Computed values

| crystal | case | theory | remark | result |
|---|---|---|---|---|
| bulk t-BaTiO<sub>3</sub> (P4mm) | at -2.2% biaxial strain in its (001) plane | r²SCAN+rVV10 | not checked against measurements | spontaneous polarization normal to (001) 46.3 μC/cm² |
| bulk orthorhombic Pca2_1 ZrO<sub>2</sub> | cell fully optimized at zero pressure | r²SCAN+rVV10 | not checked against measurements | spontaneous polarization normal to (001) (counted from cubic fluorite) 54.3 μC/cm² |